We ran an optimally tuned hybrid with spin-orbit coupling on Al₂CuAgS₄ (space group I4̄2m, #121) and found that its calculated band gap Eg is 3.2 eV.

We ran G0W0 with spin-orbit coupling on Na₂WO₄ (disodium tungstate) (space group Fd3̄m, #227) and found that its calculated band gap Eg is 7.8 eV.

We ran G0W0 with spin-orbit coupling on Ge₅O₂₅As₆ (space group P3̄1c, #163) and found that its calculated band gap Eg is 5.9 eV.

When CuLi₂GeS₄ (space group I4̄2m, #121) is calculated with HSE06, the calculated band gap Eg is 0.7 eV.

We ran HSE06 on WMgSiN₄ (space group I4̄, #82) and found that its calculated band gap Eg is 3.6 eV.

We ran r²SCAN on Be2GeO4 (space group P-1) and found that its calculated band gap Eg is 4.2 eV.

When ThMn₇Y₇CaO₂₄ (space group P1, #1) is calculated with r2SCANh, the calculated band gap Eg is 1.2 eV.

When NaLi2Sr8Cu2Si4Cl5 (space group P2/m) is calculated with r2SCAN+rVV10, the calculated band gap Eg is 0.0 eV.

We ran HSE06 on Sc₂Nd₂BaO₇ (space group P4₂/mnm, #136) (remark: 4f levels left out) and found that its calculated band gap Eg is 5.2 eV.

When SrTeO4 (space group Pbcn) is calculated with r2SCAN+rVV10, the calculated band gap Eg is 3.2 eV.

We ran HSE06 on TaOI₂ (space group C2/m, #12) and found that its calculated band gap Eg is 1.7 eV.

We ran HSE06 on CuCdGeO4 (space group P4122) and found that its calculated band gap Eg is 2.7 eV.